According to DFT-PBEsol, a single Zr adatom on Hf(0001) has a closest Hf separation at the diffusion saddle point (lowest-barrier hop) of 2.65 Å, a zTS − z_top(clean) for the lowest-barrier hop of 2.14 Å and an adatom spin moment magnitude (Hirshfeld) at the lowest-barrier hopping saddle point of 0.28 μB.